Calculated properties

DD-r2SCANH with spin-orbit coupling run on SrCdAsH (P3m1) finished: DD-r²SCANH direct–fundamental gap difference Eg,dir − Eg = 0.03 eV
DD-r2SCANH with spin-orbit coupling run on RaBaNH (R-3m, #166) finished: DD-r²SCANH direct–fundamental gap difference Eg,dir − Eg = 0.00 eV
DD-r2SCANH with spin-orbit coupling run on TlIF (C2/m, #12) finished: DD-r²SCANH direct–fundamental gap difference Eg,dir − Eg = 0.00 eV
DD-r2SCANH with spin-orbit coupling run on 1T-SnSeS finished: DD-r²SCANH direct–fundamental gap difference Eg,dir − Eg = 0.62 eV
DD-r2SCANH with spin-orbit coupling run on CsNaB2Se6 (P1, #1) finished: DD-r²SCANH direct–fundamental gap difference Eg,dir − Eg = 0.00 eV
DD-r2SCANH with spin-orbit coupling run on Sr2CdZn3P4 (Pm) finished: DD-r²SCANH direct–fundamental gap difference Eg,dir − Eg = 0.00 eV
DD-r2SCANH with spin-orbit coupling run on AgCdTaS4 (I222, #23) finished: DD-r²SCANH direct–fundamental gap difference Eg,dir − Eg = 0.29 eV
DD-r2SCANH with spin-orbit coupling run on TlAgTeO3 (Iba2, #45) finished: DD-r²SCANH direct–fundamental gap difference Eg,dir − Eg = 0.03 eV
DD-r2SCANH with spin-orbit coupling run on Cs2HgCdBr6 (P-3m1, #164) finished: DD-r²SCANH direct–fundamental gap difference Eg,dir − Eg = 0.00 eV
DD-r2SCANH with spin-orbit coupling run on AgAlTe2 (I-42d, #122) finished: DD-r²SCANH direct–fundamental gap difference Eg,dir − Eg = 0.00 eV
DD-r2SCANH with spin-orbit coupling run on 2H-LiNbSe2 (P6_3/mmc, #194) finished: DD-r²SCANH direct–fundamental gap difference Eg,dir − Eg = 0.60 eV
DD-r2SCANH with spin-orbit coupling run on RbF2 (I4/mmm, #139) finished: DD-r²SCANH direct–fundamental gap difference Eg,dir − Eg = 0.00 eV
DD-r2SCANH with spin-orbit coupling run on K2CuAs (Cmcm, #63) finished: DD-r²SCANH direct–fundamental gap difference Eg,dir − Eg = 0.13 eV
DD-r2SCANH with spin-orbit coupling run on TlF (Pbcm, #57) finished: DD-r²SCANH direct–fundamental gap difference Eg,dir − Eg = 0.30 eV
DD-r2SCANH with spin-orbit coupling run on Ag4CuI4Br (P21) finished: DD-r²SCANH direct–fundamental gap difference Eg,dir − Eg = 0.00 eV
DD-r2SCANH with spin-orbit coupling run on CsNbN2 (I-42d, #122) finished: DD-r²SCANH direct–fundamental gap difference Eg,dir − Eg = 0.08 eV